With PBEsol, we obtain for LaCd2ZnP3 in Cmcm (temperature: 300) a lattice thermal conductivity in its best direction at 300 K by the Boltzmann equation in PBEsol of 6.51 W/(m K), a mean lattice thermal conductivity with one isotope of each element at 300 K by the Boltzmann equation in PBEsol of 4.76 W/(m K), a share of the heat-carrying phonons' scattering that is by four-phonon collisions at 300 K by the Boltzmann equation in PBEsol of 11.4 %, a free path beyond which half of the heat is carried at 300 K by the Boltzmann equation in PBEsol of 26.8 nm, a lattice thermal conductivity along a at 300 K by the Boltzmann equation in PBEsol of 6.51 W/(m K) and a lattice thermal conductivity along b at 300 K by the Boltzmann equation in PBEsol of 5.97 W/(m K).
With PBEsol, we obtain for Sn₄CaTe₅ in I4/m, #87 (temperature: 300) a lattice thermal conductivity in its best direction at 300 K by the Boltzmann equation in PBEsol of 2.88 W/(m K), a mean lattice thermal conductivity with one isotope of each element at 300 K by the Boltzmann equation in PBEsol of 2.31 W/(m K), a share of the heat-carrying phonons' scattering that is by four-phonon collisions at 300 K by the Boltzmann equation in PBEsol of 20.6 %, a free path beyond which half of the heat is carried at 300 K by the Boltzmann equation in PBEsol of 9.4 nm, a lattice thermal conductivity along a at 300 K by the Boltzmann equation in PBEsol of 2.00 W/(m K) and a lattice thermal conductivity along b at 300 K by the Boltzmann equation in PBEsol of 2.00 W/(m K).
Calculations on Be₁₀O₇N₂ in P3m1, #156 (temperature: 300, grain: 20) with PBEsol yield a lattice thermal conductivity in its best direction at 300 K by the Boltzmann equation in PBEsol of 165.21 W/(m K), a mean lattice thermal conductivity with one isotope of each element at 300 K by the Boltzmann equation in PBEsol of 135.38 W/(m K), a share of the heat-carrying phonons' scattering that is by four-phonon collisions at 300 K by the Boltzmann equation in PBEsol of 4.2 %, a free path beyond which half of the heat is carried at 300 K by the Boltzmann equation in PBEsol of 56.2 nm, a lattice thermal conductivity along a at 300 K by the Boltzmann equation in PBEsol of 165.21 W/(m K) and a lattice thermal conductivity along b at 300 K by the Boltzmann equation in PBEsol of 165.21 W/(m K).
Calculations on Er2HfS5 in C2/m (temperature: 300) with PBEsol yield a lattice thermal conductivity in its best direction at 300 K by the Boltzmann equation in PBEsol of 7.22 W/(m K), a mean lattice thermal conductivity with one isotope of each element at 300 K by the Boltzmann equation in PBEsol of 5.01 W/(m K), a share of the heat-carrying phonons' scattering that is by four-phonon collisions at 300 K by the Boltzmann equation in PBEsol of 9.0 %, a free path beyond which half of the heat is carried at 300 K by the Boltzmann equation in PBEsol of 66.5 nm, a lattice thermal conductivity along a at 300 K by the Boltzmann equation in PBEsol of 2.17 W/(m K) and a lattice thermal conductivity along b at 300 K by the Boltzmann equation in PBEsol of 7.22 W/(m K).